1. Si(100)-(2×1), with one H on each dimer atom, one impact of a neutral 25 eV Ar atom, incident along the normal, on a line that passes 1.92 Å from Si 1.2 Å below the top and 0.14 Å from Si 2.5 Å below the top, slab at 0 K, depths below the host's highest atom, negative above it: r²SCAN molecular dynamics (remark: one trajectory, not a mean) potential energy gained by the system at time 40.2 fs 13.77 eV, potential energy gained by the system at time 42.1 fs 13.11 eV, potential energy gained by the system at time 166.7 fs 18.51 eV, potential energy gained by the system at time 292.1 fs 14.06 eV, potential energy gained by the system at time 417.5 fs 12.40 eV, potential energy gained by the system at time 542.9 fs 10.66 eV
2. bare Pt(111), one impact of a neutral 6.8 eV Xe atom, incident at 45° from the normal, on a line that passes 0.44 Å from Pt at the top and 1.89 Å from Pt at the top, slab at 0 K, depths below the host's highest atom, negative above it: r²SCAN molecular dynamics (remark: one trajectory, not a mean) potential energy gained by the system at time 348.7 fs 0.90 eV
3. bare W(100) slab, one impact of a neutral 25 eV He atom, normal incidence, impact parameters 0.81 Å to top-layer W and 1.67 Å to W at depth 1.5 Å, slab at 0 K, depth measured from the topmost host atom, positive inward: r²SCAN molecular dynamics (remark: one trajectory, not a mean) potential energy gained by the system at time 0.4 fs 0.02 eV, potential energy gained by the system at time 2.2 fs 0.08 eV, potential energy gained by the system at time 4.1 fs 0.23 eV, potential energy gained by the system at time 6 fs 1.15 eV, potential energy gained by the system at time 8 fs 10.13 eV, potential energy gained by the system at time 10.5 fs 6.20 eV
4. chlorinated monoclinic HfO2(-111), with 2.3 terminal Cl and 6.9 bridging Cl per nm², recoil ejection of Cl from the surface, single trajectory, Cl bonded to 2 Hf atoms of the slab and 0.69 Å lower than the highest atom, given 6.276 eV of kinetic energy along the outward normal, 1.31 nm² supercell, T = 0 K: r²SCAN molecular dynamics potential energy gained by the system at time 98.29 fs 4.91 eV
5. rearranged form of amorphous SiO2 with F, one impact of a neutral 25 eV Ar atom, θ = 0° from the surface normal, impact parameter b = 0.56 Å (F, depth 1.4 Å) and 0.92 Å (Si, depth 2.3 Å), T_slab = 0 K, depth = 0 at the topmost host atom, negative above: r²SCAN molecular dynamics (remark: the total energy wasn't well conserved; one trajectory, not a mean; a learned potential made the glass) potential energy gained by the system at time 67.3 fs 15.24 eV, potential energy gained by the system at time 164.5 fs 12.35 eV, potential energy gained by the system at time 271 fs 9.61 eV, potential energy gained by the system at time 379.7 fs 9.33 eV, potential energy gained by the system at time 487.6 fs 7.76 eV, potential energy gained by the system at time 529.6 fs 7.13 eV